## ZnS (space group P6422)
PBEsol results
density: 4.67 g/cm³
energy above competing phases: 163 meV/atom
observed: ZnS (phase not stated): density = 4.1 g/cm³

## Mg4CdIn2Ga4O8(PO4)4 (space group C2/m)
r2SCAN+rVV10 results
computed band gap: 3.24 eV

## Ag4MgCd8In3Se15I (space group Pm), (100) surface
r2SCAN results
surface energy: 0.34 J/m2

## Ti4GaGe (space group P-6m2), O_i
r2SCAN results
binding energy of one added O atom: 3.58 eV
volume that one added O atom takes up: 7.7 Å³
change of the cell's net moment with one O atom added: -3.39 μB

## Mg4In15Bi (space group P4/mmm)
r2SCAN+rVV10 results
formation energy: -0.04 eV/atom

## CeOsSi (space group P4/nmm)
PBEsol results
energy to lift an f electron into the empty bands, in the Hubbard-I limit: 1.2 eV

## Rb2HgH4 (space group Fddd), (0 1 0) face
r2SCAN results
ionization potential: 4.97 eV

## Ba2Pt3Ag6Cd8 (space group R-3m), (21-31) face
r2SCAN results
surface energy: 0.81 J/m2

## Li2Y2Zr5N8 (space group P-3m1)
r2SCAN results
shear modulus: 128 GPa
Young's modulus: 315 GPa

## Bi2S3 (space group R-3m)
r2SCAN results
formation energy: -0.40 eV/atom
observed: Bi2S3 (orthorhombic, Pnma): formation enthalpy = -143.1 kJ/mol (298 K)

## chalcopyrite InAlAs2 (space group I-42d)
derived from a search for surface states (r2SCAN+rVV10) results
remark: may differ on a face or cut of like energy
share of the crystal's semilocal gap that the face keeps: 100 %

## TiAlSi (space group Cmcm)
r2SCAN results
volume: 14.9 Å³/atom